{"formula": "the transition state of the gas-phase protolysis SiH2(OCH3)2 + H2 → SiH3OCH3 + CH3OH", "case": "singlet path", "xc": "ωB97X-D3(BJ)", "distance between the H and O atoms of the bond being made [Å]": 1.10, "H–O Mayer bond order (forming bond)": 0.56}
{"formula": "product complex (PC) for TaH3(CH3O)2 + H2 → TaH4(CH3O) + CH3OH (protolysis, gas phase)", "case": "spin singlet", "xc": "ωB97X-D3(BJ)", "H–O separation for the bond created by the reaction [Å]": 0.97, "Mayer bond order (MBO) of the H–O bond created during the reaction": 0.94}